DFT results

Mg3MnO4 [I4/mmm]; r2SCAN+U; cell volume per atom 10 A^3/atom
CaPt5 [P6/mmm]; r²SCAN; net magnetization 0.0 Bohr magnetons per atom
ScMgNi4 [F-43m]; r²SCAN; mass per unit volume 6.45 g/cm3; cohesive energy 4.44 eV per atom; electronic density of states at the Fermi level N(EF) 0.65 per eV per atom
Sr2CuWO6 [I4/m]; r2SCAN+rVV10; mass per unit volume 7.02 g/cm3; decomposition energy (negative if stable) 11 meV/atom